Simulation summary

CuTi₄S₈ (R3̄m) by DFT (r2SCAN) -> calculated band gap 0.0 eV
MgCrP₂O₇ (P1̄) by hybrid DFT (HSE06) -> calculated band gap 4.4 eV
BaSn₂Sb₂ (I4/mmm) by hybrid DFT (HSE06) -> calculated band gap 0.0 eV
Mg(CH₂N₅)₂·4H₂O (P1̄) by hybrid DFT (HSE06) -> calculated band gap 5.3 eV
TlAg₂InTe₄ (I4̄) by r2SCAN+rVV10 -> calculated band gap 0.1 eV
CrCl₂ (Pnnm) by hybrid DFT (HSE06) -> calculated band gap 3.5 eV
Ca₂AgUS₅ (Cmc2₁) by hybrid DFT (HSE06) -> calculated band gap 1.8 eV
ThSnN (P4/nmm) by hybrid DFT (HSE06) -> calculated band gap 0.0 eV
ThCu₂P₂ (P3̄m1) by hybrid DFT (HSE06) -> calculated band gap 0.4 eV
CaCr4C4 (I4/m) by DFT (r2SCAN) -> calculated band gap 0.0 eV
RbAgGa2Cl8 (P-3) by r2SCAN+rVV10 -> calculated band gap 3.5 eV
YMnRuSi₂ (I4̄m2) by hybrid DFT (HSE06) -> calculated band gap 0.0 eV
MgSn₂Se₄ (C2/m) by hybrid DFT (HSE06) -> calculated band gap 0.7 eV
Pd₂PtSb (P4/mmm) by DFT (r2SCAN) -> calculated band gap 0.0 eV
C19H12O2S2 (C2/c) by hybrid DFT (HSE06) -> calculated band gap 3.4 eV
RaMnH₉ (P6₃/mmc) by hybrid DFT (HSE06) -> calculated band gap 4.5 eV
LaZn₁₁Al (C2/m) by DFT (r2SCAN) -> calculated band gap 0.0 eV
zeta-MnZn₁₃ by DFT (r2SCAN) -> calculated band gap 0.0 eV
Ba3GeO5 (R3m) by hybrid DFT (HSE06) -> calculated band gap 4.2 eV
Sr₂CrO₃Br (P4/nmm) by hybrid DFT (HSE06) -> calculated band gap 3.7 eV
Mg₅CuGa₄ (P4/mmm) by DFT (r2SCAN) -> calculated band gap 0.0 eV
Co2PdSe4 (C2/m) by hybrid DFT (HSE06) -> calculated band gap 0.0 eV
ScAgAuIn (F4̄3m) by DFT (r2SCAN) -> calculated band gap 0.0 eV
YSc₅In₃ (P6₃/mcm) by DFT (r2SCAN) -> calculated band gap 0.0 eV
Cs2LiTiF6 (C2/m) by hybrid DFT (HSE06) -> calculated band gap 3.3 eV
ZnGa₁₅ (P6̄m2) by DFT (r2SCAN) -> calculated band gap 0.0 eV
BiInO₃ (R3c) by GW (G0W0@r2SCAN) -> calculated band gap 4.5 eV
AlGe (P1̄) by DFT (r2SCAN) -> calculated band gap 0.0 eV
BaLa₃S₄ (P6₃/mmc) by r2SCAN+rVV10 -> calculated band gap 0.0 eV
CsRbKH₃ (P2₁/m) by hybrid DFT (HSE06) -> calculated band gap 3.8 eV
Na₂BaMnI₆ (R3) by hybrid DFT (HSE06) -> calculated band gap 4.4 eV
Li5V(PO4)2F2 (P21/c) by hybrid DFT (HSE06) -> calculated band gap 3.6 eV